| crystal | space group | theory | result |
|---|---|---|---|
| CaAl2GeO6 | C2/c | r²SCAN | Al NQCC (absolute value) 3.46 MHz; highest nuclear quadrupole resonance frequency of aluminum 1.01 MHz; electric field gradient Vzz at Ge -6.28 ×10²¹ V/m²; (Vxx − Vyy)/Vzz at the Ge site 0.55; Ge NQCC (absolute value) 29.8 MHz; highest nuclear quadrupole resonance frequency of germanium 4.84 MHz |
| monoclinic K₂ThCl₈ | C2/m | r2SCAN+rVV10 | Th NQCC (absolute value) 738 MHz; highest nuclear quadrupole resonance frequency of thorium 199 MHz |
| orthorhombic MgPd₂Si | Cmcm | r²SCAN | Pd NQCC (absolute value) 63.6 MHz; highest nuclear quadrupole resonance frequency of palladium 19.0 MHz; electric field gradient Vzz at Si -2.52 ×10²¹ V/m²; (Vxx − Vyy)/Vzz at the Si site 0.73 |
| orthorhombic Zr₂ZnIn₃ | Cmmm | r²SCAN | Zn NQCC (absolute value) 13.3 MHz; highest nuclear quadrupole resonance frequency of zinc 3.92 MHz |
| Fe3Co4Ga | P4/mmm | r²SCAN | Ga NQCC (absolute value) 1.17 MHz; highest nuclear quadrupole resonance frequency of gallium 0.586 MHz |
| tetragonal Ba₂Ca₂OSe₂F₂ | I4/mmm | r²SCAN | Ca NQCC (absolute value) 7.24 MHz; highest nuclear quadrupole resonance frequency of calcium 1.55 MHz; electric field gradient Vzz at O 3.44 ×10²¹ V/m²; (Vxx − Vyy)/Vzz at the O site 0.00; O NQCC (absolute value) 2.13 MHz; highest nuclear quadrupole resonance frequency of oxygen 0.638 MHz |
| BaMg4Ga2 | Cmmm | r²SCAN | Ga NQCC (absolute value) 15.7 MHz; highest nuclear quadrupole resonance frequency of gallium 7.85 MHz |
| monoclinic LiGa(SO₄)₂ | C2/m | r²SCAN | Ga NQCC (absolute value) 12.7 MHz; highest nuclear quadrupole resonance frequency of gallium 6.54 MHz; electric field gradient Vzz at S -3.12 ×10²¹ V/m²; (Vxx − Vyy)/Vzz at the S site 0.34; S NQCC (absolute value) 5.24 MHz; highest nuclear quadrupole resonance frequency of sulfur 2.67 MHz |
| monoclinic NaLa₂WO₆ | P2₁/c | r2SCAN+U | La NQCC (absolute value) 65.2 MHz; highest nuclear quadrupole resonance frequency of lanthanum 13.7 MHz; electric field gradient Vzz at W -27.9 ×10²¹ V/m²; (Vxx − Vyy)/Vzz at the W site 0.28 |
| Zn2GaAl | P4/mmm | r²SCAN | Ga NQCC (absolute value) 8.71 MHz; highest nuclear quadrupole resonance frequency of gallium 4.35 MHz; electric field gradient Vzz at Al 0.02 ×10²¹ V/m² |
| monoclinic La(OH)Se | P2₁/m | r²SCAN | O NQCC (absolute value) 7.10 MHz; highest nuclear quadrupole resonance frequency of oxygen 2.13 MHz; electric field gradient Vzz at H 4.13 ×10²¹ V/m²; (Vxx − Vyy)/Vzz at the H site 0.01; H NQCC (absolute value) 0.286 MHz; highest nuclear quadrupole resonance frequency of hydrogen 0.215 MHz |
| rhombohedral BaCaMg₂Au₄ | R3̄m | r²SCAN | Ca NQCC (absolute value) 1.55 MHz; highest nuclear quadrupole resonance frequency of calcium 0.332 MHz; electric field gradient Vzz at Mg 2.50 ×10²¹ V/m²; (Vxx − Vyy)/Vzz at the Mg site 0.00; Mg NQCC (absolute value) 12.0 MHz; highest nuclear quadrupole resonance frequency of magnesium 3.61 MHz |
| Rb2Na(O2)4 | C2/m | r²SCAN | Na NQCC (absolute value) 1.39 MHz; highest nuclear quadrupole resonance frequency of sodium 0.737 MHz |
| tetragonal La₂Mg₂Ru | I4/mmm | r²SCAN | Mg NQCC (absolute value) 1.47 MHz; highest nuclear quadrupole resonance frequency of magnesium 0.442 MHz; electric field gradient Vzz at Ru 3.91 ×10²¹ V/m²; (Vxx − Vyy)/Vzz at the Ru site 0.00; Ru NQCC (absolute value) 43.5 MHz; highest nuclear quadrupole resonance frequency of ruthenium 13.0 MHz |
| glaserite-type Rb₃NaRu₂O₈ | - | r²SCAN | Ru NQCC (absolute value) 13.6 MHz; highest nuclear quadrupole resonance frequency of ruthenium 4.08 MHz |
| tetragonal Ba₂Pt₄Ge₃As | P4̄m2 | r²SCAN | As NQCC (absolute value) 77.1 MHz; highest nuclear quadrupole resonance frequency of arsenic 38.6 MHz |
| rhombohedral BaAl₂O(BO₃)₂ | R32 | r²SCAN | Al NQCC (absolute value) 10.1 MHz; highest nuclear quadrupole resonance frequency of aluminum 3.04 MHz; electric field gradient Vzz at B 2.71 ×10²¹ V/m²; (Vxx − Vyy)/Vzz at the B site 0.00; B NQCC (absolute value) 2.66 MHz; highest nuclear quadrupole resonance frequency of boron 1.33 MHz |
| tetragonal SrZn₂WN₄ | I4̄2m | r²SCAN | Zn NQCC (absolute value) 25.3 MHz; highest nuclear quadrupole resonance frequency of zinc 7.59 MHz; electric field gradient Vzz at W -19.0 ×10²¹ V/m²; (Vxx − Vyy)/Vzz at the W site 0.00; electric field gradient Vzz at N 3.41 ×10²¹ V/m²; (Vxx − Vyy)/Vzz at the N site 0.72 |
| RbCr(CO3)2 | R-3 | r2SCAN+U | O NQCC (absolute value) 7.86 MHz; highest nuclear quadrupole resonance frequency of oxygen 2.10 MHz |
| BaMnSi2S6 | C2/c | r²SCAN | Mn NQCC (absolute value) 20.4 MHz; highest nuclear quadrupole resonance frequency of manganese 6.10 MHz; electric field gradient Vzz at Si -3.76 ×10²¹ V/m²; (Vxx − Vyy)/Vzz at the Si site 0.55 |
| orthorhombic TaCoGe | Pnma | r²SCAN | Co NQCC (absolute value) 20.1 MHz; highest nuclear quadrupole resonance frequency of cobalt 4.26 MHz; electric field gradient Vzz at Ge 2.91 ×10²¹ V/m²; (Vxx − Vyy)/Vzz at the Ge site 0.59; Ge NQCC (absolute value) 13.8 MHz; highest nuclear quadrupole resonance frequency of germanium 2.24 MHz |
| Ta2MoSi6 | C222 | r²SCAN | Mo NQCC (absolute value) 1.52 MHz; highest nuclear quadrupole resonance frequency of molybdenum 0.412 MHz |
| orthorhombic LaGa₂Al | Ama2 | r²SCAN | Al NQCC (absolute value) 0.700 MHz; highest nuclear quadrupole resonance frequency of aluminum 0.189 MHz |
| tetragonal Ti₂Ni₂InBi | I4̄2d | r²SCAN | Ni NQCC (absolute value) 11.4 MHz; highest nuclear quadrupole resonance frequency of nickel 6.47 MHz; electric field gradient Vzz at In -1.68 ×10²¹ V/m²; (Vxx − Vyy)/Vzz at the In site 0.00; In NQCC (absolute value) 31.3 MHz; highest nuclear quadrupole resonance frequency of indium 5.22 MHz |